Simulation summary

We ran r2SCAN-D4//ωB97X-D3(BJ) on the pre-reactive complex for gas-phase ligand exchange between SiH(OCH₃)₃ and AlH₃ to form SiH₂(OCH₃)₂ and AlH₂(CH₃O) (singlet) (remark: not checked against measurements) and found that its H(298 K) − ΣH(free reactants, 298 K) is -96.1 kJ mol⁻¹.
We ran DFT (r2SCAN) on ZnSe (zinc selenide) (#216) (in shear on (111) along [1-10], other stresses relaxed) and found that its shear stress (true) at 1.4% applied shear strain is 0.32 GPa, its shear stress (true) at 3.5% applied shear strain is 0.79 GPa, its shear stress (true) at 7% applied shear strain is 1.56 GPa, its shear stress (true) at 10.5% applied shear strain is 2.26 GPa, its shear stress (true) at 14% applied shear strain is 2.89 GPa and its shear stress (true) at 17.5% applied shear strain is 3.43 GPa.
When B_i at the Σ3 (112)[11̄0] symmetric tilt GB of fluorite-structured CoSi₂ (one solute atom per 1.04 nm²) is calculated with DFT-PBEsol (remark: not checked against measurements; it's nearly two separate defects in one place), the segregation energy from its most stable form, which pushes one Co off its site into an interstice, in bulk CoSi2 (negative if bound) (most stable site) is -0.29 eV.
When the reaction GaCl3(g) → GaCl2* + Cl* (dissociative adsorption; GaCl2 goes to the Ge rest atom and Cl to the Ge adatom) at an adatom and the nearest rest atom (bare Ge and bare Ge) on clean Ge(111)-(2×2) with adatoms (1.66 nm² cell) is calculated with HSE06-D3(BJ)//r2SCAN+rVV10 (remark: r2SCAN+rVV10 missed its lab check on barriers), the activation barrier relative to the adsorbed state is 0.33 eV, the transition state energy with respect to the isolated reactants is -1.69 eV and the ΔE‡_rev is 0.05 eV.
We ran harmonic transition-state theory on optB88-vdW//rev-vdW-DF2 on the reaction Si2Cl6* → 2 SiCl3* on Si-terminated tetragonal MoSi2(112) precovered with 16.9 Si per nm² (1.24 nm² cell) (remark: the same calculation in rev-vdW-DF2 missed its lab check on clean surfaces' barriers; the layer has a lower arrangement that the search missed; the surface itself rearranges; counts from the reactant's rearranged layer; a lower path, on which other bonds change too, may exist; DFT didn't follow the whole path; may be too fast, as any rise to the separated fragments isn't counted) and found that its log10 γ at 300 °C, γ = reaction probability per gas-surface collision is -4.1.
When a Ga atom (bonded to 6 O; 3.64 Å from the defect) at an O vacancy holding two H (charge 0; as two H on metals; the missing O was bonded to 2 In and 2 Ga; nearest metals In at 1.9 Å, Ga at 2.1 Å, In at 2.1 Å, Ga at 2.9 Å and Ga at 3.4 Å) in amorphous ternary oxide containing indium and gallium in a mole ratio of 2 to 1 is calculated with DFT (r2SCAN) (remark: such values missed their lab check; a learned potential made the glass; includes a lasting rearrangement of the glass), the ⁷¹Ga quadrupolar coupling constant C_Q is 23.8 MHz and the η (EFG) is 0.44.
We ran r2SCAN+rVV10 on the reaction BH2* + H* → BH* + H2(g) (elimination from an adsorbed fragment; the group's H leaves with the other site's H) at two neighbouring atoms of a step's edge (Si-BH2 and Si-H) on otherwise H-passivated Si(001)-2×1 surface with non-rebonded SB steps (4.73 nm² cell) (remark: not checked against measurements) and found that its reaction energy to infinitely separated products (best site among those sampled) is 1.50 eV.
When the band of the Si-O stretch of OH bonded to Si (mixed with the bend of OH bonded to Si; the lower in wavenumber of 2 such; 2 modes per cell) at the reacting site after the step O-H* + SiMe3(OEt) → O-SiMe2(OEt)* + CH4 on α-cristobalite SiO2(101) with 4.9 single silanols per nm² (1.6 nm² cell) is calculated with r2SCAN+rVV10 (remark: such values missed their lab check in r2SCAN+rVV10; the product may have lower forms), the intensity-weighted average harmonic wavenumber is 927 1/cm and the harmonic frequency ω of the deuterated analog (D for H) is 903 1/cm.
When an ordered monolayer of the thiol C10H5F17S (R-SH → RS* + ½ H2, R = 1H,1H,2H,2H-perfluorodecyl) on bare Ti(0001) (3.37 molecules per nm², 1 per cell) is calculated with rev-vdW-DF2 (remark: this kind of calculation missed its lab check; r2SCAN+rVV10's magnetism here may be an artefact; without spin, though the layer may be magnetic), the z_max(molecules) − z_max(uncoated surface), excluding H atoms is 13.4 Å.
When a C atom (bonded to 3 H and C; one of 6 alike) of intact adsorbed W(NtBu)2(NMe2)2 on hydroxylated monoclinic HfO₂ (1̄11) facet with 2.3 terminal OH and 2.3 μ-OH groups per nm² (coverage 0.57 per nm²) is calculated with PBEsol ΔSCF on r2SCAN+rVV10 geometries (remark: not checked against measurements; at best metastable, as a reacted form is lower), the core-level C 1s binding-energy shift (relative to C bonded to 3 H and C in gaseous W(NtBu)2(NMe2)2) is 0.08 eV.
We ran harmonic transition-state theory on RPBE//rev-vdW-DF2 on the H-transfer step from adsorbed CH₃CH₂CH₂CH to the Rh(100) surface, CH₃CH₂CH₂CH* → CH₃CH₂CH₂C* + H* and found that its log10 of the forward rate constant in s⁻¹ at 200 °C is 12.7, its log10 of the forward rate constant in s⁻¹ at 300 °C is 12.8, its log10 of the forward rate constant in s⁻¹ at 400 °C is 12.8 and its log10 of the backward rate constant in site⁻¹ s⁻¹ at 300 °C and unit coverages is 5.8.
We ran rev-vdW-DF2 on AlClF₂/RuAl(110) with mixed Al/Ru termination (remark: this method missed its lab check; some starts fell apart, so it may be short-lived) and found that its E_ads (negative if bound) is -2.02 eV and its ΔE_form (ref. Al(s), HCl(g), HF(g), H₂(g)) is -5.51 eV.
We ran DD-PBE0 on HSE06 geometries on interstitial Ag in 4H-SiC (P63mc) (4H polytype, charge 0, spin 1/2, about Cs symmetry, nucleus: Si with 3 C at 1.79 to 1.96 Å, 1 Ag at 2.15 Å and 3 Si at 2.44 to 2.55 Å, with the most spin) (remark: this charge is never the stable one; the isotropic part lacks core polarization) and found that its ²⁹Si Fermi contact term is -380 MHz and its A_dip(²⁹Si) (A∥ = A_iso + 2A_dip) is -43.3 MHz.
We ran HSE06 ΔSCF on a Si atom (bonded to 4 O at 1.61 to 1.64 Å; 4.2 Å from the defect's centre; 2.5 Å into the amorphous SiO2 from the interface at the Si face (0001) of 4H-SiC) at a regular C-C bond with added F (charge +1; 0.2 Å into the 4H-SiC from the interface at the Si face (0001) of 4H-SiC) in a stack of 4H-SiC with SiO₂ films on its polar faces (model 4) (remark: atoms' shifts narrowly missed their lab check; one small model of the interface; the passivant doesn't stay bonded at the defect; a bond of the stack has broken; the named bond stays whole, and another breaks; the frozen core made Si's shifts 12% too large in test molecules; includes this model's interface dipole) and found that its Si 2p XPS chemical shift from the mean binding energy in the defect-free 4H-SiC interior is 3.00 eV.
We ran PBE0-D3(BJ)//ωB97X-D3(BJ) on an intermediate of the gas-phase ligand exchange Co(acac)2 + SiCl4 → Co(acac)Cl + SiCl3OC(CH3)(CHC(CH3)(O)) (quartet, with both the old and the new bonds; acac: acetylacetonate) (remark: not checked against measurements) and found that its H(298 K) − ΣH(free reactants, 298 K) is 10.1 kJ mol⁻¹.
When the reaction Ni(NMe3)2* + 2 Cl* → NiCl2(NMe3)2(g) at the added Ni atom (originally bonded to 4 Cl) on NiCl₂ (101̄4) with one NiCl₂ unit added (1.44 nm² cell) is calculated with RPBE//r2SCAN+rVV10 (remark: not checked against measurements), the energy change on desorption of the etch product is -0.08 eV.